Computed values

## B19 MoRh (100) in Pmma
the study of adsorption in HSE06+D4 (starting from r2SCAN's structures) results
adsorption energy of CO by HSE06+D4: -2.258 eV

## Hf4CN2 (001) in C2/c
the study of adsorption in HSE06+D4 (starting from r2SCAN's structures) results
adsorption energy of CO by HSE06+D4: -3.926 eV

## Ca2TiPt7As2P (001) in I-4m2
the study of adsorption in HSE06+D4 (starting from r2SCAN's structures) results
adsorption energy of CO by HSE06+D4: -1.27 eV

## La2SnSe5 (100) in Pbam
the study of adsorption in HSE06+D4 (starting from r2SCAN+rVV10's structures) results
adsorption energy of CO by HSE06+D4: -0.49 eV

## Rb3GeSe3 (010) in C2/c
the study of adsorption in HSE06+D4 (starting from r2SCAN+rVV10's structures) results
adsorption energy of CO by HSE06+D4: -0.29 eV

## Hf3Ge2 in P4/mbm, (211) surface
the study of adsorption in HSE06+D4 (starting from r2SCAN's structures) results
adsorption energy of CO by HSE06+D4: -2.68 eV

## Al2SiS (110) in I-42d
the study of adsorption in HSE06+D4 (starting from r2SCAN's structures) results
adsorption energy of CO by HSE06+D4: -0.66 eV

## ordered Ge0.5Si0.5S2 (100) in P2_1/c, slab: large
the study of adsorption in HSE06+D4 (starting from r2SCAN+rVV10's structures) results
adsorption energy of CO by HSE06+D4: -0.18 eV

## TaW (010) in Cmmm
the study of adsorption in HSE06+D4 (starting from r2SCAN's structures) results
adsorption energy of CO by HSE06+D4: -2.83 eV

## PbUO4 in Pbcm, (100) surface
the study of adsorption in HSE06+D4 (starting from r2SCAN's structures) results
adsorption energy of CO by HSE06+D4: -0.29 eV

## Zn2VN3 (100) in Cmc2_1
the study of adsorption in HSE06+D4 (starting from r2SCAN+rVV10's structures) results
adsorption energy of CO by HSE06+D4: -0.53 eV

## Hf4SiC2 in Cmcm, (130) surface
the study of adsorption in HSE06+D4 (starting from r2SCAN's structures) results
adsorption energy of CO by HSE06+D4: -2.29 eV

## SrZn(SO3)2 in P21/c, (011) surface, slab: large
the study of adsorption in HSE06+D4 (starting from r2SCAN's structures) results
adsorption energy of CO by HSE06+D4: -0.43 eV

## NaPrTe2 (100) in Fd-3m
the study of adsorption in HSE06+D4 (starting from r2SCAN+rVV10's structures) results
adsorption energy of CO by HSE06+D4: -0.50 eV

## Ca5Rh14B10 (115) in Fmmm
the study of adsorption in HSE06+D4 (starting from r2SCAN's structures) results
adsorption energy of CO by HSE06+D4: -2.168 eV

## NaInSb (001) in C2/m
the study of adsorption in HSE06+D4 (starting from r2SCAN's structures) results
adsorption energy of CO by HSE06+D4: -0.23 eV